Computed values

Compound & Space group & System & Theory & Remark & Result \\
\hline
antiferrodistortive SrTiO3 & - & Os dopant on a Ti site (Os_Ti), spin magnetic moments of 1 and 2 μB in charge states +3 and +2, respectively & r²SCAN & depends on the cell's size; may include a distortion of the host itself & mass-weighted structural difference ΔQ = (Σ mi ΔR_i²)^½ between charge states +3 and +2 1.62 amu^½ Å; max. atomic displacement, +3/+2 0.07 Å \\
4H-SiC & - & vacancy-H pair (V_C–H_i), quasi-cubic (k) C site, total magnetic moment 1 μB for q = +2 and 0 μB for q = +1, metastable configuration for q = +2 & r²SCAN & one charge is never the lowest (negative U) & mass-weighted structural difference ΔQ = (Σ mi ΔR_i²)^½ between charge states +2 and +1 1.89 amu^½ Å; max. atomic displacement, +2/+1 0.30 Å \\
wurtzite GaN & P63mc & P on N's site next to interstitial Ga, net spin 0 μB at charge +3 and 1 μB at charge +2, in a metastable form at charge +2 & HSE & one charge is never the lowest (negative U) & mass-weighted structural difference ΔQ = (Σ mi ΔR_i²)^½ between charge states +3 and +2 1.93 amu^½ Å; max. atomic displacement, +3/+2 0.17 Å \\
monoclinic HfO2 & - & Ca-vacancy pair (Ca_Hf–V_O), O site surrounded by 3 Hf atoms averaging 2.08 Å away, m_tot(q = 0) = 0 μB, m_tot(q = -1) = 1 μB, q = -1 not in its ground-state configuration & HSE & - & mass-weighted structural difference ΔQ = (Σ mi ΔR_i²)^½ between charge states 0 and -1 3.50 amu^½ Å; max. atomic displacement, 0/-1 0.31 Å \\
sapphire (Al2O3) & - & Nb dopant on an Al site (Nb_Al), spin magnetic moments of 0 and 1 μB in charge states +2 and +1, respectively & HISS & - & mass-weighted structural difference ΔQ = (Σ mi ΔR_i²)^½ between charge states +2 and +1 1.15 amu^½ Å; max. atomic displacement, +2/+1 0.11 Å \\
Si & - & Ge-Se pair (Ge_Si–Se_Si), spin magnetic moments of 0 and 1 μB in charge states +2 and +1, respectively & r²SCAN & - & mass-weighted structural difference ΔQ = (Σ mi ΔR_i²)^½ between charge states +2 and +1 0.46 amu^½ Å; max. atomic displacement, +2/+1 0.03 Å \\
As-on-Al substitution close to the Al2O3/In0.5Ga0.5As(001) interface, In0.5Ga0.5As cation-terminated & - & 1.5 Å into the amorphous Al2O3 from interface 1, the upper cation-terminated (001) face of In0.5Ga0.5As against Al2O3, at a site bonded to 4 O & HSE & one site in one model; one charge is only metastable; includes a wider rearrangement of the stack; not converged with the cell's size; this method missed its lab check; includes rebonding & mass-weighted atomic displacement on charge capture or emission, ΔQ (0/-2) 9.3 amu^½ Å \\
GaAs & - & Be-vacancy pair (Be_Ga–V_Ga), overall spin moment 0 μB when the defect charge is 0, 1 μB when it is -1, metastable arrangement when it is -1 & HISS & the same atoms are lower as another defect; the spin is unsure; may be a broken-symmetry spin state & mass-weighted structural difference ΔQ = (Σ mi ΔR_i²)^½ between charge states 0 and -1 3.86 amu^½ Å; max. atomic displacement, 0/-1 0.28 Å \\
hafnon (HfSiO4) & - & F dopant on an O site (F_O), spin magnetic moments of 0 and 1 μB in charge states +1 and 0, respectively & HSE & one charge is never the lowest (negative U) & mass-weighted structural difference ΔQ = (Σ mi ΔR_i²)^½ between charge states +1 and 0 4.91 amu^½ Å; max. atomic displacement, +1/0 0.71 Å \\
single O vacancy near where Al2O3 meets the In-terminated (001) face of InAs & - & 1.1 Å into the amorphous Al2O3 from interface 2, the lower cation-terminated (001) face of InAs against Al2O3, at a site bonded to 2 Al + 1 In & HSE & one site in one model; one charge is only metastable; not converged with the cell's size; a lower structure may be missing; this method missed its lab check; includes rebonding & mass-weighted atomic displacement on charge capture or emission, ΔQ (+2/0) 21.6 amu^½ Å \\
MgO & - & N dopant on an O site (N_O), spin magnetic moments of 0 and 1 μB in charge states +3 and +2, respectively & HISS & it has rearranged away from the named sites; one charge is never the lowest (negative U) & mass-weighted structural difference ΔQ = (Σ mi ΔR_i²)^½ between charge states +3 and +2 5.15 amu^½ Å; max. atomic displacement, +3/+2 0.86 Å \\
InGaZnO4 & P2/m & Hf on In's site next to a vacancy of Ga, with its cations ordered, on the In site with 6 O neighbours at a mean 2.19 Å, net spin 1 μB at charge +1 and 2 μB at charge 0, in a metastable form at charge +1 & HISS & may be a broken-symmetry spin state; one charge is never the lowest (negative U) & mass-weighted structural difference ΔQ = (Σ mi ΔR_i²)^½ between charge states +1 and 0 3.27 amu^½ Å; max. atomic displacement, +1/0 0.15 Å \\
α-quartz SiO2 & P3221 & S on O's site next to Zr on Si's site, net spin 0 μB at charge +2 and 1 μB at charge +1, in a metastable form at charge +2 & HISS & it has rearranged away from the named sites & mass-weighted structural difference ΔQ = (Σ mi ΔR_i²)^½ between charge states +2 and +1 7.78 amu^½ Å; max. atomic displacement, +2/+1 0.73 Å \\
hexagonal La2O3 & - & C dopant on a La site (C_La), spin magnetic moments of 1 and 0 μB in charge states -4 and -5, respectively & DD-r²SCAN & the same atoms are lower as another defect; an unsure charge correction & mass-weighted structural difference ΔQ = (Σ mi ΔR_i²)^½ between charge states -4 and -5 4.58 amu^½ Å; max. atomic displacement, -4/-5 0.46 Å \\
O vacancy near the interface of HfO2/SiO2 on Si(110) & - & interface 2, first SiO2/HfO2 contact, site 0.3 Å inside a-SiO2, coordinated by 1 Hf + 1 Si & HSE & one site in one model; a metastable level; includes a wider rearrangement of the stack; this method missed its lab check; includes rebonding & mass-weighted atomic displacement on charge capture or emission, ΔQ (+1/0) 20.7 amu^½ Å \\
zinc-blende GaP & F-43m & Os on Ga's site, net spin 1 μB at charge 0 and 2 μB at charge -1 & HISS & the spin is unsure & mass-weighted structural difference ΔQ = (Σ mi ΔR_i²)^½ between charge states 0 and -1 2.14 amu^½ Å; max. atomic displacement, 0/-1 0.10 Å \\
zinc-blende ZnSe & F-43m & Cr on Zn's site, net spin 3 μB at charge +1 and 4 μB at charge 0 & DD-r²SCAN & - & mass-weighted structural difference ΔQ = (Σ mi ΔR_i²)^½ between charge states +1 and 0 3.28 amu^½ Å; max. atomic displacement, +1/0 0.17 Å \\
HfZrO4 & Pc, No. 7 & oxygen divacancy (V_O–V_O), two O sites: 2 Hf + 2 Zr at d̄ = 2.19 Å, and 2 Hf + 2 Zr at d̄ = 2.19 Å, M = 1 μB (q = +1), 0 μB (q = 0), metastable at q = +1 & HISS & - & mass-weighted structural difference ΔQ = (Σ mi ΔR_i²)^½ between charge states +1 and 0 2.72 amu^½ Å; max. atomic displacement, +1/0 0.14 Å \\
near-interface N vacancy in Si3N4/Si(111) & - & 0.8 Å from interface 1 in a-Si3N4, coordinated by 3 Si & HSE & one site in one model; one charge is only metastable; this method missed its lab check; includes rebonding & mass-weighted atomic displacement on charge capture or emission, ΔQ (+1/-1) 7.1 amu^½ Å \\
rutile TiO2 & P42/mnm, No. 136 & Mo dopant on a Ti site (Mo_Ti), overall spin moment 2 μB when the defect charge is 0, 3 μB when it is -1, metastable arrangement when it is 0 & HSE & depends on the cell's size & mass-weighted structural difference ΔQ = (Σ mi ΔR_i²)^½ between charge states 0 and -1 2.40 amu^½ Å; max. atomic displacement, 0/-1 0.11 Å \\
AlN & - & O dopant on a N site (O_N), spin magnetic moments of 1 and 0 μB in charge states 0 and -1, respectively & HSE & one charge is never the lowest (negative U) & mass-weighted structural difference ΔQ = (Σ mi ΔR_i²)^½ between charge states 0 and -1 3.90 amu^½ Å; max. atomic displacement, 0/-1 0.76 Å \\
cubic diamond (C) & - & vacancy-H pair (V_C–H_i), spin magnetic moments of 1 and 2 μB in charge states 0 and -1, respectively & DD-r²SCAN & may be a broken-symmetry spin state & mass-weighted structural difference ΔQ = (Σ mi ΔR_i²)^½ between charge states 0 and -1 0.37 amu^½ Å; max. atomic displacement, 0/-1 0.06 Å \\
single As vacancy near where HfO2 meets the Ga-terminated (001) face of GaAs & - & GaAs side of interface 1 (upper cation-terminated (001) face, against HfO2), 7.6 Å deep, coordinated by 4 Ga & HSE & one site in one model; the defect moves or rebonds away from this site; this method missed its lab check; includes rebonding & mass-weighted atomic displacement on charge capture or emission, ΔQ (-1/-3) 22.8 amu^½ Å \\
O vacancy near the interface of Hf0.5Zr0.5O2/SiO2 on Si(001) & - & 0.1 Å into the amorphous SiO2 from interface 2, the first interface of SiO2 with Hf0.5Zr0.5O2, at a site bonded to 1 Hf + 1 Si + 1 Zr & HSE & one site in one model; this method missed its lab check; includes rebonding & mass-weighted atomic displacement on charge capture or emission, ΔQ (+1/0) 13.4 amu^½ Å \\